Calculated properties

Task: estimate the MS-B86bl result for Ti2NbMn3 (space group P4/mmm) (-1.5% uniaxial strain along [001]).
Answer: reflectance at 589 nm 56.79 %, index of refraction at 589 nm 5.144, absorption index k at 589 nm 3.141, index of refraction at 193 nm 0.734 and absorption index k at 193 nm 2.615